Task: estimate the WC result for B2S2Te in I41md.
Answer: electron band mass 0.93 m_0

Q: What does HSE06 give for rhombohedral B5AlN6 in R3?
A: The computed minimum direct band gap is 7.037 eV.